Computed values

| Compound | Space group | System | Method | Result |
|---|---|---|---|---|
| orthorhombic GeNi$_{2}$PtSi$_{2}$ | Pmm2 | - | PET-OMat-S (machine-learned potential) | bulk modulus 155 GPa |
| hexagonal FeSi (iron silicide) | P6$_{3}$/mmc | starting from the NiAs-type structure | CHGNet 0.3.0 (machine-learned potential) | V/N 11.4 Å^3/atom |